DFT results

compound	space group	case	functional	remark	highest power factor over relaxation time (300 K) [×10¹⁰ W/(m K² s)]	highest power factor over relaxation time (600 K) [×10¹⁰ W/(m K² s)]	highest power factor over relaxation time (900 K) [×10¹⁰ W/(m K² s)]
tetragonal RbAlF4	P4/mmm	electron carriers	r²SCAN + spin-orbit coupling	-	3.0	8.3	15
tetragonal Ba3In2O5F2	I4/mmm	holes in the valence band	HSE06 + spin-orbit coupling	-	10	20	28
triclinic LaCuW2O8	P-1	holes in the valence band	r²SCAN + spin-orbit coupling	The undoped crystal's own electrons and holes change the coefficient by 10 μV/K or more up to 10¹⁸ per cm³ at 900 K, and the second set's often at heavier doping and lower temperature too. Those values hang on the gap, and on giving electrons and holes the same relaxation time. r2SCAN usually makes a gap too narrow. HSE06 gives these bands a gap of 2.64 eV	7.2	7.9	7.1
orthorhombic RuBr3	Pmmn	holes in the valence band	r²SCAN + spin-orbit coupling	The undoped crystal's own electrons and holes change the coefficient by 10 μV/K or more up to 10²⁰ per cm³ at 300 K, up to 10²¹ at 600 K and up to 10²¹ at 900 K, and the second set's often at heavier doping and lower temperature too. Those values, of which some even have their sign reversed, hang on the gap, and on giving electrons and holes the same relaxation time. r2SCAN usually makes a gap too narrow. HSE06 gives these bands a gap of 1.11 eV; The holes are so heavy that they may hop rather than move in bands, which the calculation assumes	14	10	0.64